r2SCAN+rVV10 gives VCuO3 in C2/c a D_calc of 4.61 g/cm³, an energy above the lowest-energy combination of other phases of 60 meV per atom and a cohesive energy E_c of 5.43 eV per atom.
DFT-r2SCAN gives a (100)-oriented Pd5BaSi2 surface in Immm a surface energy γ of 1.1 J/m2.